r²SCAN+rVV10, from the Fermi surface predicts that Y3C4Br2 (space group C2/m) has a mean plasma frequency of 3.34 eV.
r²SCAN+rVV10 gives CsBe2(BO3)F2 (space group R32) a ΔEf of -3.08 eV/atom.
r²SCAN+rVV10 gives BiNbSe2 (space group P-6m2) a ΔEf of -0.66 eV/atom.
DFT (r2SCAN) predicts that K2CuSb (space group Cmcm) has an ion-clamped dielectric constant (r²SCAN) of 6.26.
DFT (r2SCAN) predicts that ScZrPdN (space group Cmcm) has a mean atomic volume of 15.2 Å³ per atom.
r²SCAN, from the optical spectrum predicts that MgIr3Si7 (space group R-3c) has a Drude plasma energy ħω_p of 2.80 eV.
r²SCAN+U predicts that BaY2NiO5 (space group Immm) has a volumetric mass density of 6.11 g/cm3 and a decomposition energy ΔEd (compound minus competing phases) of 9 meV/atom.
DFT (r2SCAN) gives RbNi2Se3 (space group R-3m) a magnetic moment per atom of 0.00 Bohr magnetons per atom.
DFT-PBEsol predicts that PtIrO4 (space group Fdd2) has a volumetric mass density of 11.79 g/cm3 and a density of states at the Fermi level of 0.36 per eV per atom.
DFT-PBEsol predicts that YPt2Be2C (space group I4/mmm) has a ρ(300 K) for 8 nm × 8 nm wire of 19.7 μΩ·cm.
r²SCAN+rVV10 gives (H3O)ReO4 (space group P41) a magnetic moment per atom of 0.00 Bohr magnetons per atom.
r²SCAN+rVV10 gives RbN3 (space group Immm) a calculated minimum direct energy gap of 4.54 eV.